Calculated properties

GeSiO4 (110) surface (I4_1md, tetragonal), d_slab = 4.3 Å / DFT-LDA / theoretical smallest direct gap 3.132 eV
dirubidium trisulfide (Rb2S3) (Cmc2_1, orthorhombic), (100) surface plane, d_slab = 15.1 Å / GGA-PBE / ionization potential 4.43 eV
zinc-blende GaAs (F-43m), Se substituting for As, 1 in 16 / GGA-PBEsol / lattice constant a 5.714 Å / mean distance from the doped site to its 4 nearest neighbours 2.567 Å / change in volume per atom 1.278 %
alpha-aluminum trifluoride, neutral point defect Vac_F, 32-atom host supercell / DFT-LDA / net spin moment of the cell 1 μB / largest spin moment on one atom 0.099 μB